Calculated properties

r2SCAN run on orthorhombic Ta6Mo5Sn (space group Immm) finished: absorption cross section per unit volume of a small sphere in water from 400 to 700 nm = 9.9 μm²/μm³, absorption cross section per unit volume of a small sphere in water from 700 to 1350 nm = 3.7 μm²/μm³
HSE06 run on monoclinic cesium tetrafluoroarsenate(III) (space group P2_1) finished: calculated band gap = 6.2 eV
r2SCAN run on tetragonal Y5Ga2Te (space group I4/mcm) finished: intraband plasma frequency = 1.73 eV, r.m.s. Fermi speed = 2.20 ×10⁵ m/s, λ × ρ0 = 40.5 ×10⁻¹⁶ Ω m², smallest principal plasma frequency = 1.68 eV, maximum plasma energy ħω_p = 1.82 eV, ρλ product along the best axis = 38.7 ×10⁻¹⁶ Ω m²
r2SCAN run on monoclinic La2PdGe2 (space group C2/m) finished: interband ε2 averaged over 800–2500 nm = 22